O7 Pb2 Te2 in #8 by r²SCAN → electron density-of-states effective mass 1.4 m_0, effective density of states at the conduction band edge at 300 K 4.2e+19 cm⁻³, energy separation to the next conduction band 1.15 eV, hole effective mass 3.2 m_0, density of states effective mass of holes 4.7 m_0, effective density of states at the valence band edge at 300 K 2.5e+20 cm⁻³
In3 Rb2 in #139 by r²SCAN → electron density-of-states effective mass 0.72 m_0, effective density of states at the conduction band edge at 300 K 1.5e+19 cm⁻³, energy separation to the next conduction band 0.38 eV, hole effective mass 1.1 m_0, density of states effective mass of holes 2.2 m_0, effective density of states at the valence band edge at 300 K 8.4e+19 cm⁻³
Cs$_{2}$NaCmF$_{6}$ in #225 by r²SCAN → electron density-of-states effective mass 30 m_0, effective density of states at the conduction band edge at 300 K 4.1e+21 cm⁻³, energy separation to the next conduction band of the same spin 0.32 eV, absolute energy difference between the majority- and minority-spin conduction band edges 0.44 eV, density of states effective mass of holes 34 m_0, effective density of states at the valence band edge at 300 K 5.1e+21 cm⁻³
Cs1 N4 Re1 Th1 in #11 by r²SCAN → electron density-of-states effective mass 1.5 m_0, effective density of states at the conduction band edge at 300 K 4.5e+19 cm⁻³, energy separation to the next conduction band 0.30 eV, hole effective mass 4.9 m_0, density of states effective mass of holes 7.3 m_0, effective density of states at the valence band edge at 300 K 4.9e+20 cm⁻³